PBEsol on HSE06 geometries gives S on Si's site next to S on Si's site in diamond cubic Si (Fd-3m) (charge +1, spin 1/2, about D3d symmetry, nucleus: S with 3 Si at 2.29 to 2.30 Å, part of the defect, 2.29 Å from the atom with the most spin, mean of 2 alike) (remark: probably depends on the cell's size; sensitive to the k-mesh) a C_Q(³³S) of 26.5 MHz and a local spin population from Voronoi analysis of 0.022 electrons. PBEsol on HSE06 geometries predicts that a nearest-neighbor Cu_Zn–S_O pair in B4 zinc(II) oxide (charge 0, spin 1/2, about Cs symmetry, nucleus: S with 1 Cu at 2.22 Å and 3 Zn at 2.25 to 2.26 Å, part of the defect, 2.22 Å from the atom with the most spin) has a C_Q(³³S) of -10.6 MHz and a local spin population from Voronoi analysis of 0.174 electrons. PBEsol on HSE06 geometries gives a nearest-neighbor O_N–S_N pair in cubic boron nitride (charge +1, spin 1/2, about Cs symmetry, nucleus: S with 4 B at 1.70 to 1.79 Å, part of the defect, 1.7 Å from the atom with the most spin) (remark: this charge is never the stable one) a C_Q(³³S) of -1.64 MHz and a local spin population from Voronoi analysis of 0.058 electrons. HSE06 predicts that S_C in 4H-carborundum (4H polytype, charge +1, spin 1/2, on the hexagonal site of C, about Cs symmetry, nucleus: S with 4 Si at 2.18 to 2.31 Å, part of the defect, 2.31 Å from the atom with the most spin) has a C_Q(³³S) of 5.24 MHz, an asymmetry parameter of the electric-field-gradient (EFG) tensor of 0.29, a local spin population from Voronoi analysis of 0.025 electrons, a s-orbital spin population in the atom's PAW sphere of 0.009 electrons, a p contribution to the site's PAW-sphere spin magnetisation of 0.007 electrons and an atomic d spin population ρ_d (PAW sphere) of 0.002 electrons. r2SCAN on HSE06 geometries gives a nearest-neighbor Ca_Hf–S_O pair in monoclinic hafnium dioxide (charge -1, spin 1/2, on the O site with 3 Hf at a mean 2.08 Å, about C1 symmetry, nucleus: S with 2 O at 2.35 to 2.57 Å, 3 Hf at 2.43 to 2.75 Å and 1 Ca at 2.90 Å, part of the defect and with the most spin) (remark: this charge is never the stable one) a C_Q(³³S) of -29.5 MHz and a local spin population from Voronoi analysis of 0.565 electrons.